| compound | symmetry | system | functional | remark | result |
|---|---|---|---|---|---|
| CSiO4 | P-3m1 | - | GGA-PBE | doubtful | reciprocal of the direction-averaged inverse hole effective mass 1.295 mₑ |
| MgGeN2 | R-3m | constrained to the MgSnN2 lattice | WC | - | G_VRH 72.22 GPa; Young's modulus E in the Hill approximation 167.3 GPa; elastic tensor component C11 209.6 GPa; elastic tensor component C12 48.04 GPa; elastic tensor component C13 -8.68 GPa |
| Pb2SnHf3O9 | P4/mmm | - | PW91 | doubtful | me* 0.27 mₑ |
| TaTi3Si3Ge | Pm | - | GGA-PBEsol | - | unit-cell parameter a 4.417 Å; lattice parameter b 3.580 Å; length of lattice vector c 7.517 Å; volumetric mass density 6.725 g cm⁻³; average nearest-neighbor distance 2.575 Å; lattice angle β of the conventional cell 90.09 ° |